DFT results

Calculations on interstitial O2 in a-InGaZnO4 (cooling rate 270 K/ps) (site next to a void, relaxing at q = 0 to triplet O2 with no O–metal bonds) with HSE06 hybrid DFT (remark: a learned potential made the glass; not checked against measurements, and a related check on crystals missed; one site in one model) yield a (0/2-) charge transition level below the CBM of 0.24 eV, a (0/1-) charge transition level below the CBM of 0.24 eV and a (1-/2-) charge transition level below the CBM of 0.23 eV.